Computed values

compound, case, method, remark, result
4H-SiC, "N_{i}–O_{i} complex, 4H polytype, charge state 0, S = 1/2, approximately Cs symmetry", HSE06, this charge is never the stable one, spin population summed over all C atoms 0.37 electrons; spin population summed over all N atoms 0.37 electrons; spin population summed over all O atoms 0.07 electrons; spin population summed over all Si atoms 0.18 electrons
cubic diamond (C), "N_{C}, charge state 0, total spin 1/2, approximate point group C3v", HSE06, -, spin population summed over all C atoms 0.81 electrons; spin population summed over all N atoms 0.18 electrons